Simulation summary

Within DFT (r2SCAN), La3Pd2Ga9 (Immm) is found to have a real part ε1 of the complex permittivity for 633 nm light of 0.64 and an imaginary part of the relative permittivity at 633 nm of 31.